At the RPBE level, S diffusion in the Σ9 symmetric tilt grain boundary of fcc Ag with (221) boundary plane and [1-10] tilt axis (remark: the same calculation in r2SCAN missed its lab check; may depend on the cell's width) shows a minimum activation energy over directions, referenced to bulk diffusion of -0.50 eV and a lowest grain-boundary diffusion activation energy relative to bulk, including the segregation energy of -0.85 eV. At the r2SCAN level, O diffusion along the Σ5 (310)[001] symmetric tilt grain boundary in bcc Mo (remark: this method missed its lab check; the saddle lies below the minimum in this method, so it's no true barrier) shows a minimum activation energy over directions, referenced to bulk diffusion of 0.90 eV and a lowest grain-boundary diffusion activation energy relative to bulk, including the segregation energy of -1.31 eV. According to PBEsol, Mn diffusion in the Σ9 symmetric tilt grain boundary of fcc Cu with (221) boundary plane and [1-10] tilt axis (remark: the same calculation in r2SCAN missed its lab check; may depend on the cell's width) has a minimum activation energy over directions, referenced to bulk diffusion of -0.93 eV and a lowest grain-boundary diffusion activation energy relative to bulk, including the segregation energy of -0.97 eV. According to RPBE, self-diffusion within the plane of the (10-11)[1-210] symmetric tilt grain boundary of Ru (hcp) (remark: the same calculation in r2SCAN missed its lab check; may depend on the cell's width) has a minimum activation energy over directions, referenced to bulk diffusion of -1.66 eV.